Simulation summary

Task: estimate the DD-PBE0 on HSE06 geometries result for a Ta dopant on a Hf site in polar orthorhombic hafnium oxide (space group Pca2_1, no. 29) (charge -2, spin 1/2, about C1 symmetry, nucleus: Ta with 6 O at 2.06 to 2.37 Å, part of the defect and with the most spin) (remark: transition-metal guests' couplings missed their lab check; this charge is never the stable one; much of the isotropic part may be the PAW potential's error; the PAW potential made test molecules' isotropic parts too large; the electron may be partly the host's own; the orbital term is left out, and may be large; the isotropic part lacks core polarization).
Answer: isotropic ¹⁸¹Ta hyperfine coupling a -282 MHz

Task: estimate the DD-PBE0 on HSE06 geometries result for a defect pair of a Ta dopant on a Zr site and a Sc dopant on a Zr site in monoclinic zirconia (charge -1, spin 1/2, about C1 symmetry, nucleus: Ta with 7 O at 2.02 to 2.24 Å, part of the defect and with the most spin) (remark: transition-metal guests' couplings missed their lab check; much of the isotropic part may be the PAW potential's error; the PAW potential made test molecules' isotropic parts too large; the orbital term is left out, and may be large; the isotropic part lacks core polarization).
Answer: isotropic ¹⁸¹Ta hyperfine coupling a -496 MHz

Q: What does HSE give for Ta on Ge's site in diamond-cubic Ge (space group Fd-3m) (at the measured lattice, charge -1, spin 1, about Td symmetry, nucleus: Ta with 4 Ge at 2.52 Å, part of the defect and with the most spin) (remark: transition-metal guests' couplings missed their lab check; much of the isotropic part may be the PAW potential's error; the PAW potential made test molecules' isotropic parts too large; the orbital term is left out, and may be large; the isotropic part lacks core polarization; in a test radical the isotropic part was over 25% off the all-electron value)?
A: The isotropic ¹⁸¹Ta hyperfine coupling a is -94.3 MHz.